crystal  symmetry  system  functional  remark  result
LaRu$_{2}$GeAs  I4mm, No. 107  -  r2SCAN+SOC  -  volume 18.7 Å³/atom
IrZnGa  P-62m  -  r2SCAN-L  -  computed band gap 0.00 eV
Sc2SeS  R3m  -  HISS  -  density of states within about 0.4 eV of the Fermi level 0.196 states/eV per atom
ordered CdS$_{0.25}$Te$_{0.75}$  Cm, No. 8  -  Stillinger-Weber (force field)  -  lowest optical phonon at the zone centre (negative if imaginary) 58.32 cm⁻¹
ordered Sn$_{2.5}$Ge$_{0.5}$Si$_{2}$C  Cm, No. 8  (001) plane strained biaxially by -2%  PET-MAD-S 1.6 (machine-learned potential)  without LO-TO splitting  highest zone-center phonon 812 cm-1
B$_{2}$NP  P-4m2, No. 115  under 4 GPa  LDA  -  lowest optical phonon at the zone centre (negative if imaginary) 406.0 cm⁻¹
GePtO$_{4}$  I4$_{1}$md, No. 109  -  r2SCAN-L  -  hole mass (harmonic mean over directions) 1.931 m_e
Ti$_{3}$Nb$_{3}$W$_{2}$Al$_{4}$  I4/mmm, No. 139  -  r2SCAN-L  -  computed band gap 0.00 eV
CsAg$_{2}$ScP$_{2}$O$_{8}$  P-3m1, No. 164  -  WC  doubtful: it includes the strain energy of another functional's geometry  formation energy -2.02 eV/atom
kotulskite (palladium monotelluride)  P6$_{3}$/mmc, No. 194  +1% equibiaxial strain in (0001), other strain components zero  HSE  -  lowest optical phonon at the zone centre (negative if imaginary) 69.74 cm⁻¹
HfZrPtSe$_{6}$  Cm, No. 8  -  rVV10  -  formation energy -0.94 eV/atom
HgSbS$_{3}$  Cmc2$_{1}$, No. 36  -  r2SCAN+D3(BJ)  -  formation energy -0.21 eV/atom
Li$_{3}$H$_{3}$I$_{2}$ClBr$_{3}$  Cm, No. 8  -  r2SCAN+D3(BJ)-ATM  -  mean electronic relative permittivity 2.810; long-wavelength refractive index (mean over directions) 1.676
ordered MgZn$_{0.5}$Cd$_{0.5}$SnO$_{4}$  Imm2, No. 44  -  PBE0  -  volume 12.1 Å³/atom
Ba$_{4}$BiAsO$_{8}$  Cmmm, No. 65  +0.75% uniaxial deformation along [100]  HSE  -  computed smallest direct gap 3.106 eV; energy relative to the unstrained cell 0.367 meV/atom; uniaxial stress, positive in tension 0.939 GPa
ScSbO$_{4}$  Cmmm, No. 65  +1.6% uniaxial deformation along [010]  r²SCAN  -  lattice constant a 6.617 Å; lattice constant b 6.997 Å; lattice constant c 3.126 Å; density 5.295 g/cm³; mean distance to the nearest neighbour 1.998 Å; shortest distance from Sb to its first shell of neighbours 1.951 Å